At the r2SCAN meta-GGA level, TlNbZrC (P-3m1) shows a net moment of 0.00 μB/atom.
According to r2SCAN meta-GGA, WOSCl6 (C2) has a net moment of 0.00 μB/atom.
At the rev-vdW-DF2 level, Sc2CBr2 (R-3m) shows a net moment of 0.00 μB/atom.
At the optB86b-vdW level, TlGe3TeI5 (P2_1/m) shows a net moment of 0.00 μB/atom.
At the r2SCAN+rVV10 level, ordered RbIn0.5Al0.5F3 (Cm) shows a net moment of 0.00 μB/atom.
According to r2SCAN meta-GGA, ordered CuGa0.5Al0.5Se2 (I-4) has a net moment of 0.00 μB/atom.
According to r2SCAN meta-GGA, LuGaF6 (P21/c) has a net moment of 0.00 μB/atom.
At the DFT-LDA level, CaLi (Pm-3m) shows a net moment of 0.00 μB/atom.
At the r2SCAN meta-GGA level, Tl2PdS2 (Pbam) shows a net moment of 0.00 μB/atom.
According to r2SCAN meta-GGA, Ti2BSb (P63/mmc) has a net moment of 0.00 μB/atom.
At the r2SCAN meta-GGA level, Au4La (I4/mmm) shows a net moment of 0.00 μB/atom.
According to DFT (PBEsol), KNaSn (P63/mmc) has a net moment of 0.00 μB/atom.
At the HSE06 hybrid DFT level, CaNbAsSe (P63mc) shows a net moment of 0.00 μB/atom.
According to r2SCAN meta-GGA, smithsonite (ZnCO3) (R-3c) has a net moment of 0.00 μB/atom.
At the r2SCAN+rVV10 level, Bi2AuPd4 (C2/m) shows a net moment of 0.00 μB/atom.
At the DFT (PBEsol) level, Pd2SrH3 (I4/mmm) shows a net moment of 0.00 μB/atom.
According to r2SCAN meta-GGA, Pd2Mg5Ca2Na (P4/mbm) has a net moment of 0.00 μB/atom.
According to r2SCAN+rVV10, SrTlI3 (R-3) has a net moment of 0.00 μB/atom.
According to r2SCAN meta-GGA, PtLu2 (Pnma) has a net moment of 0.00 μB/atom.
According to r2SCAN+rVV10, dicalcium nitride (P-3m1) has a net moment of 0.00 μB/atom.
At the r2SCAN+rVV10 level, Ba2NaNH2 (R-3m) shows a net moment of 0.00 μB/atom.
According to r2SCAN meta-GGA, Ni2NbScP2 (P2_1/m) has a net moment of 0.00 μB/atom.
According to HSE06 hybrid DFT, double perovskite TaScBa2O6 has a net moment of 0.00 μB/atom.
At the r2SCAN meta-GGA level, Sr2Mg3Hg (R-3m) shows a net moment of 0.00 μB/atom.
At the r2SCAN+rVV10 level, lithium borohydride (I-4) shows a net moment of 0.00 μB/atom.
At the r2SCAN+rVV10 level, S2O5 (P-1) shows a net moment of 0.00 μB/atom.
According to r2SCAN meta-GGA, IrRh2CoS6 (R-3) has a net moment of 0.00 μB/atom.
According to r2SCAN meta-GGA, SnAlLiSe4 (I-4) has a net moment of 0.00 μB/atom.
At the r2SCAN meta-GGA level, Be2MnTi2 (Fdd2) shows a net moment of 0.22 μB/atom.
According to r2SCAN meta-GGA, lead metaniobate (P2_1/c) has a net moment of 0.00 μB/atom.
According to r2SCAN meta-GGA, BeLi2Si (P6_3mc) has a net moment of 0.00 μB/atom.
At the r2SCAN meta-GGA level, PtSnO4 (P2/m) shows a net moment of 0.00 μB/atom.